hexagonal MnPtAl (10-10) [P63/mmc], outermost layer PtAl, subsurface PtAl and, on the other side, outermost layer 2 Mn, subsurface PtAl
functional: r²SCAN
mean surface energy: 1.83 J/m²
mean tensile surface stress averaged over directions: 1.7 N/m

orthorhombic SrMnO(BO3) [Pnma], (101) facet, outermost layer O (out of SrO3), subsurface B, SrO2 (out of SrO3) and Sr
functional: r2SCAN+U
moment within spheres of topmost atoms (Mn): 3.27 μB

hexagonal ThFe5 (10-11) [P6/mmm], outermost layer ThFe2, subsurface Fe
functional: r²SCAN
work function: 3.30 eV

gamma-Y2Si2O7, F(O), site 4e, (x, y, z) = (0.29, 0.55, 0.14), μ limit with the lowest defect E_form
functional: r2SCAN with HSE06 band edges
remark: further charges may be stable
formation energy with Fermi level in mid gap: 0.38 eV

ilmenite-type ZnSnO3 [R-3], (10-14) surface, ending in O over 2 O
functional: r²SCAN
outer atoms move out from slab middle (O): 0.00 Å

triclinic Li6Nb2O7 (212) [P-1], outermost layer Li, subsurface LiNbO
functional: r²SCAN
outer atoms move out from slab middle (Li): 0.13 Å

monoclinic In6Se7 [P21/m], Sb(Se), site 2e, (x, y, z) = (0.24, 0.25, 0.23), μ limit with the lowest defect E_form
functional: r2SCAN+rVV10 with HSE06 band edges
formation energy with Fermi level in mid gap: 0.63 eV

monoclinic ordered Hf0.5Zr0.5O2 [Pc], nearest-neighbor F(O)–W(Hf) pair, modeled as an ordered alloy
functional: HSE
transition level above valence band (0/-1): 4.74 eV
transition level below conduction band (0/-1): 0.84 eV